First-principles data

rearranged configuration of a-Si3N4 with surface NH2 and NH after HCl adsorption at 5.2 molecules/nm², lateral cell area of 1.16 nm²; r2SCAN+rVV10 (remark: a rebuilt layer, which a real surface needn't reach; one patch of a glass that a learned potential made); vacuum level offset between the modified and unmodified surfaces (modified minus unmodified), referenced to the bulk-like region of the slab: 0.67 eV
restructured bare (001) surface of monoclinic HfO2 following exchange of 0.9 oxygen atoms per nm² for 2 Br apiece, lateral cell area of 1.05 nm²; r2SCAN+rVV10; vacuum level offset between the modified and unmodified surfaces (modified minus unmodified), referenced to the bulk-like region of the slab: 0.32 eV
a rearranged form of α-cristobalite SiO2(101) with NH2, after replacing 2.5 NH2 per nm² by Cl, 1.63 nm² cell; r2SCAN+rVV10 (remark: the surface is metastable, as it has a lower form); vacuum level offset between the modified and unmodified surfaces (modified minus unmodified), referenced to the bulk-like region of the slab: 1.24 eV
Si(110), with one H on each top Si atom, after adsorbing 4.8 HF per nm², 1.25 nm² cell; HSE06//r2SCAN+rVV10 (remark: a rebuilt layer, which a real surface needn't reach; r2SCAN+rVV10 missed its lab check on level shifts); vacuum level offset between the modified and unmodified surfaces (modified minus unmodified), referenced to the bulk-like region of the slab: 0.66 eV
H-adsorbed InP(110) (θ = 10.9 H/nm², initially adsorbate-free surface), lateral cell area of 1.47 nm²; HSE06//r2SCAN+rVV10 (remark: a rebuilt layer, which a real surface needn't reach; r2SCAN+rVV10 missed its lab check on level shifts); vacuum level offset between the modified and unmodified surfaces (modified minus unmodified), referenced to the bulk-like region of the slab: 0.25 eV
initially bare AlN(10-10), after adsorbing 6.5 HBr per nm², 0.93 nm² cell; r2SCAN+rVV10; vacuum level offset between the modified and unmodified surfaces (modified minus unmodified), referenced to the bulk-like region of the slab: 2.12 eV
hydroxyl-terminated cubic bixbyite Y2O3(111) carrying 3.1 bridging OH groups per nm², after 1.0 OH groups per nm² were each replaced by one Cl, lateral cell area of 1.94 nm²; rev-vdW-DF2//r2SCAN+rVV10; vacuum level offset between the modified and unmodified surfaces (modified minus unmodified), referenced to the bulk-like region of the slab: 0.66 eV
initially bare anatase TiO2(101), after replacing 3.4 O per nm² by S, 1.16 nm² cell; RPBE//r2SCAN+rVV10; vacuum level offset between the modified and unmodified surfaces (modified minus unmodified), referenced to the bulk-like region of the slab: 0.61 eV